Task: estimate the DFT (r2SCAN) result for Zr4CdGa (I422) (+1% uniaxial strain along [110]) (remark: without LO-TO splitting).
Answer: highest zone-center phonon frequency 251 cm⁻¹

Task: estimate the DFT (r2SCAN) result for BaPtSe (P6₃/mmc, #194).
Answer: density 8.838 g/cm³, mean distance to the nearest neighbour 2.860 Å, lattice constant a 4.477 Å, lattice constant c 8.907 Å and mean distance from the Se site to its 3 nearest neighbours 2.585 Å

Task: estimate the HSEsol result for VCo₃Ga₂ (P4/mmm, #123).
Answer: elastic constant C33 360.9 GPa, elastic constant C44 129.1 GPa, Poisson's ratio (Hill average) 0.328, longitudinal speed of sound in a polycrystal 6.290 km/s, transverse speed of sound in a polycrystal 3.180 km/s and elastic Debye temperature 476.4 K

Task: estimate the DFT (PBEsol) result for Sc₆NiPd₂Zn₃ (Cmmm, #65).
Answer: density 5.885 g/cm³, mean distance to the nearest neighbour 2.790 Å, lattice constant a 4.621 Å, lattice constant b 13.87 Å, lattice constant c 6.496 Å and mean distance from Pd to its 8 nearest neighbours 2.808 Å

Q: What does DFT (PBEsol) give for Cd3In3P3SeS2 (Cm)?
A: The longitudinal speed of sound in a polycrystal is 4.370 km/s, the transverse speed of sound in a polycrystal is 2.222 km/s and the elastic Debye temperature is 251.5 K.

Q: What does PBEsol+DMFT give for Zr₄TiNb₃Ge₄ (I4̄2m, #121)?
A: The largest lasting moment of a d shell in the paramagnet is 0.160 μB, the largest instantaneous moment of a d shell is 1.728 μB and the mass enhancement of the quasiparticles is 1.082.

Task: estimate the DFT (LDA) result for SrPdF₆ (Fm3̄m, #225) (biaxially strained by +1% in the (001) plane).
Answer: computed band gap 2.1 eV

Q: What does PBEsol+D3(BJ) give for GaInAsSb (P3m1, #156) (remark: doubtful: it includes the strain energy of another functional's geometry)?
A: The formation energy is -0.1 eV per atom.

Task: estimate the rigid-ion Morse (force field) result for SrZn₂O₃ (Immm, #71) (-4.5% biaxial (001) strain at constant perpendicular cell length).
Answer: energy relative to the unstrained cell 48.51 meV/atom and mean in-plane stress, positive in tension -16.29 GPa

Q: What does hybrid DFT (HSE06) give for AuAg₂Zn (I4/mmm, #139) (keeping the AuCu₂Zn lattice)?
A: The density of states within about 0.2 eV of the Fermi level is 0.208 states/eV per atom and the mean Fermi velocity is 15.59 10⁵ m/s.

Task: estimate the RS-DDH result for Ga₂Al₂P₃Sb (R3m, #160).
Answer: computed smallest direct gap 0.749 eV

Task: estimate the rSCAN result for TaWSe₃Te (P3m1, #156) (biaxially strained by +3% in the (0001) plane).
Answer: density of states within about 0.2 eV of the Fermi level 0.465 states/eV per atom

Q: What does hybrid DFT (HSE06) give for CoCu₂Sn₂ (P6̄m2, #187)?
A: The density of states within about 0.2 eV of the Fermi level is 0.315 states/eV per atom.

Q: What does optB86b-vdW give for CsSnH (Ama2, #40) ([010]–[100] shear strain: +2.25%)?
A: The computed band gap is 0.6 eV.

Task: estimate the DFT (PBEsol) result for BaAl₂SiSe₆ (P1, #1) (biaxially strained by +2.4% in the (010) plane).
Answer: computed band gap 2.3 eV

Q: What does MACE-MPA-0 (machine-learned potential) give for Sc₂SnSe (R3̄m, #166)?
A: The formation energy is -1.1 eV per atom.